At the LDA level, 1T-PtS2 (space group P-3m1) (+3.38% shear strain between [1-100] and [0001]) (remark: doubtful: it relaxed to a cell whose proportions differ from the given one's by over 8%) shows a strain energy Es of 3.461 meV atom⁻¹ and a shearing stress (τ) of 1.944 GPa.
According to r²SCAN, Ni3Pt2Fe3Mn2 (space group P4/mmm) (remark: doubtful) has a V/N of 12.8 Å³ per atom.
At the r²SCAN level, ordered Hg0.5Zn0.5S (space group R3m) shows a heat of formation of -0.55 eV/atom.
According to PBEsol, Hf2Ge2TiO10 (space group R3m) (on the lattice of Hf2Zr2TiO10) has a harmonic average of the effective mass of holes over crystal directions of 0.997 m₀.
At the r²SCAN level, Y4Sr3O9 (space group R3) (remark: doubtful) shows a harmonic average of the effective mass of holes over crystal directions of 1.836 m₀.
According to optB86b-vdW, Ga2Ti6Se (space group Fm-3m) (remark: doubtful: the gap is so narrow that the bands may be inverted) has a harmonic average of the effective mass of holes over crystal directions of 0.638 m₀.
At the HSE06 level, RhSr2BaO5 (space group Immm) (remark: doubtful: the k-mesh, or the interpolation on it, may be too coarse) shows a density of states N(E) averaged over approximately EF ± 0.2 eV of 0.106 states/eV per atom.
At the HSE06 level, ordered Mg0.25Cd0.75Se (space group C2/m) (uniaxially strained by +2% along [100]) shows a calculated band-gap energy of 0.65 eV.
At the HSE06 level, MgB2O4 (space group I4/m) shows a heat of formation of -2.52 eV/atom.
According to GW (G₀W₀@HSE06), Al4PbBaSe4Te4 (space group C222) has a calculated band-gap energy of 2.72 eV.
According to HSE06+D3, Ga5Al3Te3Se5 (space group P3m1) (at 2 GPa) has a calculated band-gap energy of 1.04 eV.
At the LDA level, MgMnSi (space group P4/nmm) shows a density of states N(E) averaged over approximately EF ± 0.2 eV of 0.496 states/eV per atom, a degree of spin polarisation around EF of -18.76 % and a maximum local spin moment of 2.081 μ_B.